First-principles data

| crystal | space group | case | functional | remark | result |
|---|---|---|---|---|---|
| near-interfacial germanium vacancy in a SiO2/Si0.75Ge0.25 heterostructure ((110) orientation, Si0.75Ge0.25 strained to match Si) | - | depth 2.8 Å in Si0.75Ge0.25 from interface 1, 4 Si nearest neighbours | HSE | one site in one model; a metastable level; the defect moves or rebonds away from this site; a nearby site is lower; a lower state of another sort isn't counted; this method missed its lab check | ε(+2/+1) − E_VBM, Si0.75Ge0.25 0.02 eV; distance below the Si0.75Ge0.25 CBM of the Fermi level at which charge states +2 and +1 have equal formation energy 0.87 eV; +2/+1 trap level above the valence band edge of amorphous SiO2 3.84 eV; separation between the amorphous SiO2 conduction-band edge and the +2/+1 trap level, E_C − E_t 3.63 eV |
| freestanding (001)-oriented Hf0.5Zr0.5O2 thin film 3 cation layers thick, cut from the ferroelectric orthorhombic Pca2_1 phase | - | polar c axis, alternating Hf/Zr planes, (1×2) surface cell, 1 O²⁻ added to the positive face and as many removed from the negative face per 53 Å² | HSE06 on r2SCAN+rVV10 geometries | not checked against measurements; it may have no barrier to the lower form; only metastable; the k-mesh can miss a band edge | ionisation potential at the positive polar surface 8.65 eV; ionisation energy at the polarisation's negative face 7.82 eV; EA of the positively polarized surface 4.24 eV; E_ea (negatively polarised face) 3.41 eV; calculated VBM–CBM gap (counting any surface states) 4.41 eV |
| 4H-SiC | P6_3mc, no. 186 | (v_Si + B_C) complex, h site of Si, k site of C, net magnetization 1 μB in the +2 charge state and 0 μB in the +1 charge state, +1 charge state in a metastable structure | DD-r2SCAN | it has rearranged away from the named sites; a lower state was found; one charge is never the lowest (negative U); the same atoms are lower as another defect; such values missed their lab check | emission FWHM at 0 K for electron capture in charge state +2 0.40 eV; spectral width of the emission at T = 0 K (h⁺ capture, initial q = +1) 0.32 eV |
| SiCl3N(C(CH3)(NCH3))(CH3) adsorbed on Ni/Si-terminated NiSi(010) (axes b < a < c) | - | - | detailed balance with unit sticking on rev-vdW-DF2 | this method missed its lab check on binding energies; a lower, chelated state may have been missed | log10 k_des(200 °C) in s⁻¹ 2.9; log10 k_des(300 °C) in s⁻¹ 5.9; log10 k_des(400 °C) in s⁻¹ 8.0 |
| non-crystalline In–Ga–Zn oxide with [In]:[Ga]:[Zn] = 2:3:1 | - | O atom (bonded to 2 In and 2 Zn at 1.90 to 2.23 Å), quenched sample no. 6, free of defects | HSE06 on r2SCAN geometries | such values missed their lab check; a learned potential made the glass | C_Q(¹⁷O) -1.86 MHz |
| Ni2Al3 | P-3m1, no. 164 | substitutional vanadium on the aluminum site, most stable of the symmetry-inequivalent sites, chemical-potential limits from the pure elements or the onset of spontaneous vacancies, other compounds neglected | r²SCAN | not checked against measurements | V impurity formation energy in the Ni-rich limit, referenced to bulk V 0.51 eV; V impurity formation energy in the Al-rich limit, referenced to bulk V 1.58 eV |
| amorphous In2O3 | - | O atom (bonded to 4 In at 2.07 to 2.41 Å), quenched sample no. 7, free of defects | r²SCAN | such values missed their lab check; a learned potential made the glass | C_Q(¹⁷O) -3.09 MHz; EFG asymmetry parameter η 0.36 |
| C | Fd-3m | Be on C's site next to Be on C's site, charge +1, spin 1/2, about Cs symmetry, nucleus: C with 4 C at 1.54 Å, 2.45 Å from the atom with the most spin, mean of 2 alike | PBEsol on HSE06 geometries | - | ¹³C Fermi contact term a 10.6 MHz; dipolar part of the ¹³C hyperfine interaction, (A∥ − A_iso)/2 3.82 MHz; spin density integrated over the atom's Voronoi cell 0.026 electrons |
| zinc-blende GaAs | F-43m, no. 216 | Ta_i center, charge +1, spin 1, about C3v symmetry, nucleus: Ga with 4 As at 2.39 to 2.61 Å and 1 Ta at 2.52 Å, 2.52 Å from the atom with the most spin | r2SCAN on HSE06 geometries | - | spin density integrated over the atom's Voronoi cell 0.002 electrons |
| cubic Sc2O3 | Ia-3 | H migration by the interstitial mechanism, path: the lowest for long-range travel, charge -1 | HSE | not checked against measurements | migration energy 1.54 eV |
| Si(100)-(2×1)-H phase with all dimers doubly occupied as H–Si–Si–H | - | band of the rock of CH3 bonded to C (mixed with the C-C stretch of CH3 bonded to C; rock of CH2 bonded to C and N; the higher in wavenumber of 2 such; 7 modes per cell) at the reacting site after the step Si-H* + Hf(NEt2)4 → Si-Hf(NEt2)3* + HNEt2, supercell cross-section 1.2 nm² | r2SCAN+rVV10 | the product may have lower forms | harmonic frequency ω of the band's lowest-frequency mode 1073 cm⁻¹; ω_harm (highest mode of the band) 1132 cm⁻¹; harmonic vibrational wavenumber for light polarised along the surface normal 1123 cm⁻¹; harmonic wavenumber for an electric field parallel to the surface 1090 cm⁻¹ |
| a-Si2N2O | - | reaction Si-O + CH3OH → Si-OCH3 + H-O of one molecule with one Si-O bond, one representative site, d(Si–O) = 1.61 Å, ∠Si–O–Si = 114°, attacked Si bound to 3 O + 1 N, leaving O to 2 Si | r2SCAN on r2SCAN+rVV10 geometries | the same calculation in r2SCAN+rVV10 missed its lab check on reaction energies; a learned potential made the glass; the attacked bond doesn't fully break | reaction energy relative to the gas-phase molecule and the pristine glass (negative = exothermic) 2.64 eV |
| polar orthorhombic (Pca21) Hf0.5Zr0.5O2 with La on 3.12% of the cation sites and P on 3.12% of the cation sites | - | stress-free, one quasi-random Hf15Zr15LaPO64 cell, single domain, axis 1 the long one and 3 along the polarization as counted from fluorite | DFT-LDA | not checked against measurements | piezoelectric constant e33 -1.44 C m⁻²; piezoelectric constant e31 -1.22 C m⁻²; piezoelectric constant e32 -1.31 C m⁻²; piezoelectric constant e15 -0.06 C m⁻²; piezoelectric constant e24 0.77 C m⁻² |
| shorted metal-ferroelectric-metal structure of Pca2_1 Hf0.5Zr0.5O2(001) with W(110) as top and bottom electrodes | - | film of 8 cation layers, cation-ordered alloy, lattice-matched bcc W, sharp interfaces and a single domain, cubic fluorite as the P = 0 reference, upward polarization, one extra H atom between bottom-counted cation planes 7 and 8, areal density (1/79) Å⁻², no net charge in the cell, plane numbering starting at the interface P points away from | r2SCAN+rVV10 | not checked against measurements | layer-resolved defect-induced band shift vs. E_F (cation layer 7) -0.31 eV; layer-resolved defect-induced band shift vs. E_F (cation layer 8) -0.05 eV |
| surface step H2* + Br* → HBr* + H* on tetragonal MoSi2(110) (mixed Mo/Si termination) | - | - | harmonic transition-state theory on rev-vdW-DF2 | this method missed its lab check on barriers | common logarithm of the rate constant of the forward reaction in s⁻¹ per site, at 200 °C and unit coverages -1.6; common logarithm of the rate constant of the forward reaction in s⁻¹ per site, at 300 °C and unit coverages 0.8; common logarithm of the rate constant of the forward reaction in s⁻¹ per site, at 400 °C and unit coverages 2.5; log10 of the reverse reaction rate per site in s⁻¹ at unit coverages and 300 °C 12.0 |
| normal Si-O bond in the near-interface region of the Al2O3/4H-SiC(0001) stack | - | 0.0 Å into the amorphous Al2O3 from interface 1, the Si face, (0001), of 4H-SiC against Al2O3, total charge 0, reaction: Si-O + H2 → Si-H + H-O | HSE | one path at one site in one model; not checked against measurements | energy change from the isolated neutral site and gaseous H2 to the initial state 0.63 eV; E_TS relative to neutral site + H2(g) 2.94 eV; relative energy of the final state (zero: separated neutral site and H2 gas molecule) 1.80 eV |
| cleavage of the Si–O bond of Si(OH)2F-OH by H3PO4 in the presence of H3O⁺ in water | - | 3 additional explicit water molecules, 1 M preassociated etchant, associative pathway | ωB97M-V/SMD//B3LYP-D4 | this method missed its lab check; the change with temperature is unreliable | overall free-energy barrier ΔG‡ (80 °C, largest climb from the reactants or any earlier minimum) 60.6 kJ mol⁻¹; common logarithm of the transition-state theory (TST) rate per bond per second with 1 molar pre-associated etchant at 80 °C 3.9; overall free-energy barrier ΔG‡ (160 °C, largest climb from the reactants or any earlier minimum) 79.0 kJ mol⁻¹; common logarithm of the transition-state theory (TST) rate per bond per second with 1 molar pre-associated etchant at 160 °C 3.4 |
| reaction AlCl3* + CuI* → AlCl3I* + Cu* on Al/Cu-terminated η2-CuAl(001) (axes b < c < a) | - | - | RPBE//rev-vdW-DF2 | the barrier may be too low, as DFT didn't follow the whole path | E_a relative to separately adsorbed reactants 1.69 eV |
| aqueous cleavage of the Si-O bond of Si(OPO(OH)2)(OSiH3)2-OSiH3 (a cluster model of SiO2) by HF2⁻ | - | with 3 extra explicit water molecules and 1 M etchant, via an associative route | LC-ωPBE-D3(BJ)/SMD//B3LYP-D4 | this method missed its lab check | ΔG of the first intermediate (adduct) vs. separated reactants at 25 °C 0.8 kJ mol⁻¹ |
| α-cristobalite SiO2(101) with 4.9 single silanols per nm² | - | band of the O-H stretch of OH bonded to Hf and Si (one mode per cell) at the reacting site before the step O-Hf(OMe)3* → O-HfH(OMe)2* + H2C=O (earlier: Hf(OMe)4 monomer binds at O-H and loses OMe as MeOH), 1.6 nm² cell | rev-vdW-DF2 | - | average length of the bonds undergoing the stretching vibration 0.980 Å |
| beta-Ga2O3 | - | (Sn_Ga + N_O) complex, ground-state configuration in each charge state | r²SCAN | not checked against measurements | relaxation volume (charge state +1, electron reservoir at the VBM) 8.3 Å3; relaxation volume at charge +1, Fermi level at the bottom of the conduction band 15.5 Å3 |
| pristine (0001) facet of β-phase Si3N4 | - | C atom (bonded to 2 F and 2 C; C-F 1.31 to 1.42 Å, C-C 1.57 Å) of intact adsorbed octafluorocyclobutane, coverage = 0.67/nm2 | r2SCAN on r2SCAN+rVV10 geometries | the surface is metastable, as it has a lower form; at best metastable, as a reacted form is lower; less sure, as electrons probably drifted into a level that the hole pulls down | C Bader charge (core-hole state, incl. hole charge) 0.30 e; increase in the adsorbate's Bader electron population with the core hole (an overestimate of the charge transfer) 0.39 |
| amorphous InGaZnO4 (cooled at 3 K/ps) | - | Zn atom (bonded to 3 O; to 4 O without the defect; 1.52 Å from the defect) at an O vacancy (charge 0; the missing O was bonded to 1 In, 1 Ga and 1 Zn; nearest metals Zn at 1.5 Å, In at 1.6 Å, Ga at 2.6 Å, Ga at 3.3 Å and In at 3.7 Å) | r²SCAN | not checked against measurements; a learned potential made the glass; with the core hole its sign may differ | initial-state zinc 1s core-electron binding energy minus its mean value in the film without defects 0.66 eV; initial-state zinc 1s core-electron binding energy minus that of the same atom without the defect 0.58 eV |
| α-GaN | - | Pd_Ga center, charge +1, spin 1, about C3v symmetry, nucleus: Ga with 4 N at 1.93 to 1.94 Å, 3.24 Å from the atom with the most spin, mean of 6 alike | r2SCAN on HSE06 geometries | the isotropic part lacks core polarization; in a test radical the isotropic part was over 25% off the all-electron value | ⁶⁹Ga isotropic hyperfine coupling -14.8 MHz; ⁶⁹Ga anisotropic hyperfine parameter b (A∥ = a + 2b) 1.28 MHz |